When the band of the O-H stretch of weakly hydrogen-bonded OH bonded to Si (the highest in wavenumber of 3 such; one mode per cell) at the reacting site after the step O-H* + HfI4 → O-HfI3* + HI on α-cristobalite SiO2(101) with 4.9 single silanols per nm² (1.6 nm² cell) is calculated with rev-vdW-DF2 (remark: not checked against measurements; the product may have lower forms), the out-of-plane IR intensity per cell is 1.9 km/mol.

We ran PBEsol on the band of the skeletal bend at N bonded to two C and Si (mixed with the skeletal bend at SiH2 bonded to N and O; N-Si stretch of SiH2 bonded to N and O; the 2nd highest in wavenumber of 3 such; one mode per cell) at the reacting site before the step O-SiH2(NEt2)* + H2O → O-SiH2(OH)* + HNEt2 (earlier: SiH2(NEt2)2 binds at O-H and loses NEt2 as HNEt2) on a-InGaZnO₄ with 6.9 surface OH sites per nm² (1.2 nm² per periodic cell) (remark: not checked against measurements; one small patch, and a learned potential made the glass; rough, from few k-points) and found that its infrared band strength per cell, summed over the two in-plane axes is 8.3 km/mol.

We ran r2SCAN+rVV10 on the band of the antisymmetric Ru-O stretch of O bonded to three Ru and Ti (one mode per cell) at the reacting site after the step TiCl4 → TiCl3* + Cl* on Ru(0001) covered by a quarter monolayer of hcp-hollow O in a (2×2) structure (1.0 nm² per periodic cell) (remark: not checked against measurements; the product may have lower forms) and found that its out-of-plane IR intensity per cell is 0.2 km/mol.

When the band of the skeletal bend at Si bonded to two C, N and O (mixed with the antisymmetric Hf-O stretch of O bonded to two Hf and Si; the higher in wavenumber of 2 such; one mode per cell) at the reacting site after the step SiMe2(NMe2)2 → SiMe2(NMe2)* + NMe2* on bare monoclinic HfO2(-111) (1.3 nm² cell) is calculated with PBEsol (remark: not checked against measurements; the product may have lower forms; less sure, as it couples to atoms that were held; rough, from few k-points), the infrared band strength per cell, summed over the two in-plane axes is 250 km/mol.